Simulation summary

crystal  system  method  remark  average length of the stretching bonds [Å]  Cartesian interatomic force constant along the bond [eV/Å²]  H···O H-bond distance [Å]
amorphous SiO2 with 4.1 OH per nm²  band of the O-H stretch of hydrogen-bonded OH bonded to Ru and Si (one mode per cell) at the reacting site before the step O-H* + O-Ru(EtCp)* → (O)2Ru* + EtCpH (earlier: Ru(EtCp)(dmpd) binds at O-H and loses dmpd as Hdmpd; dmpd = 2,4-dimethylpentadienyl), 1.5 nm² cell  r²SCAN+rVV10  one small patch, and a learned potential made the glass  0.979  40.8  1.76